Computed values

Calculations on V2CO (space group P4/mmm) with DFT-PBEsol (remark: not the ground state) yield a N(E) within ~0.2 eV of E$_{F}$ of 0.781 states/eV per atom, a mean magnitude of the group velocity on the Fermi surface of 3.531 10⁵ m/s, a spin polarization near E$_{F}$ of 3.92 %, a Hill-averaged shear modulus G$_{H}$ of 137.7 GPa, a VRH Young's modulus of 355.3 GPa and a single-crystal elastic constant C11 of 449.8 GPa. With PET-OMAD-S (machine-learned potential), we obtain for Lu$_{5}$InWO$_{12}$ (space group No. 1) (remark: without LO-TO splitting) a maximum zone-center phonon frequency (no LO-TO splitting) of 771 1/cm. Calculations on MgLa3N (space group Pm-3m) with MACE-MPA-0 (machine-learned potential) yield a formation energy from the elements of -0.62 eV/atom. Calculations on ordered Mg$_{2}$Ge$_{0.5}$Si$_{0.5}$O$_{4}$ (space group No. 156) with DFT-r2SCAN yield a reciprocal of the direction-averaged inverse hole effective mass of 3.886 mₑ. Calculations on strontium dioxide (space group No. 63) (under biaxial strain of +2% in the (001) plane) with DFT-r2SCAN yield a calculated minimum vertical band gap of 3.235 eV. Calculations on Zr2Se (space group P63/mmc) (+1% biaxial strain in the (11-20) plane) with GFN1-xTB (tight binding) (remark: doubtful: it relaxed to a cell whose proportions differ from the given one's by over 8%) yield a calculated band-gap energy of 0.00 eV. Calculations on Pb2Ag2SeTeF2 (space group P4mm) with DFT-r2SCAN yield a calculated band-gap energy of 1.31 eV. Calculations on Ag$_{2}$ZnSnTe$_{4}$ (space group No. 82) with DFT-r2SCAN yield a formation energy from the elements of -0.27 eV/atom. With HISS, we obtain for Y3Sb2S (space group P-3m1) a N(E) within ~0.2 eV of E$_{F}$ of 0.250 states/eV per atom. With DFT-r2SCAN, we obtain for SrNbP2O8 (space group C2/m) a crystallographic density D$_{x}$ of 3.765 g/cm^3, an avg. NN distance r$_{NN}$ of 1.655 Å, a length of lattice vector a of 8.222 Å, a b lattice parameter of 5.319 Å, a c-axis lattice parameter of 7.488 Å and a conventional unit-cell parameter β of 93.66 °. Calculations on Mo$_{2}$CGe (space group No. 160) with SevenNet-0 (machine-learned potential) (remark: without LO-TO splitting) yield a maximum zone-center phonon frequency (no LO-TO splitting) of 571 1/cm. With optB86b-vdW, we obtain for Rb$_{2}$InSbTe$_{4}$ (space group No. 10) a calculated band-gap energy of 0.27 eV. Calculations on CaNiCuSi$_{2}$ (space group No. 119) with DFT-PBEsol yield a formation energy from the elements of -0.56 eV/atom. Calculations on ordered In$_{0.125}$Ga$_{0.375}$Al$_{0.5}$Sb (space group No. 160) with DFT-r2SCAN yield an electron effective mass m* of 0.06 mₑ. With PET-OMat-S (machine-learned potential), we obtain for ZrTaAlC (space group P63mc) a formation energy from the elements of -0.64 eV/atom. Calculations on ordered In$_{0.2}$Ga$_{0.6}$Al$_{0.2}$N (space group No. 160) (under biaxial strain of -0.8% in the (0001) plane) with HISS yield a calculated band-gap energy of 2.85 eV. With DSH, we obtain for Ag2ZnTiTe4 (space group I-4) a calculated minimum vertical band gap of 1.928 eV. Calculations on SrAgAuAl$_{3}$ (space group No. 194) with DFT-HSE06 yield a K$_{0}$ of 78 GPa. Calculations on Nd$_{2}$AuZnSi$_{2}$ (space group No. 187) (at 2 GPa) with DFT-PBEsol yield a relative volume variation of -2.622 %. With DFT-PBEsol, we obtain for diamond (carbon) ([001], [110] shear strain component = +1.12%) (remark: without LO-TO splitting) a maximum zone-center phonon frequency (no LO-TO splitting) of 1321 1/cm. Measurements on unstrained C (diamond, Fd-3m) find a highest zone-centre phonon of 1332 cm⁻¹ (single crystal, T2g, Raman). With DFT-r2SCAN, we obtain for perovskite potassium zinc trifluoride (space group No. 221) (at 5 GPa) a lowest zone-centre optic mode frequency (negative when imaginary) of 148.4 1/cm. Calculations on SrHfPd$_{2}$ (space group No. 123) with SevenNet-l3i5 (machine-learned potential) yield a formation energy from the elements of -0.63 eV/atom. Calculations on VCrNbC3 (space group C2) with MACE-MPA-0 (machine-learned potential) yield a frequency of the highest optical mode at Γ in the computed cell of 685.5 1/cm. Calculations on MgLu2Zn (space group Fm-3m) with HISS yield a calculated band-gap energy of 0.00 eV. Calculations on ordered Mg$_{0.5}$Cd$_{0.5}$S$_{0.5}$Se$_{0.5}$ (space group No. 156) (under biaxial strain of +3% in the (0001) plane) with DFT-HSE06 yield a calculated band-gap energy of 2.32 eV. Calculations on YCo2SiP (space group I4mm) with DFT-r2SCAN yield a net spin moment of 0.26 μB per atom. With HSE06+D3(BJ), we obtain for TaWSe$_{3}$S (space group No. 6) (under biaxial strain of -0.75% in the (001) plane) a calculated band-gap energy of 0.00 eV. Calculations on 1T-hafnium(IV) selenide (space group No. 164) with PET-OMat-S+D3(BJ) (machine-learned potential) yield an atomic volume of 24.3 Å^3/atom. Calculations on Mo$_{4}$C$_{3}$Si (space group No. 25) with DFT-r2SCAN yield a N(E) within ~0.2 eV of E$_{F}$ of 0.337 states/eV per atom. With DFT-PBEsol, we obtain for CuInSSe (space group No. 9) a Debye temperature Θ$_{D}$ from the average sound velocity of 253.9 K. With MACE-MPA-0 (machine-learned potential), we obtain for chromium monogermanide (space group No. 198) (under biaxial strain of +1% in the (001) plane) an atomic volume of 13.9 Å^3/atom. Calculations on BaNa$_{2}$Mg (space group No. 225) with DFT-HSE06 yield a lowest zone-centre optic mode frequency (negative when imaginary) of 88.24 1/cm.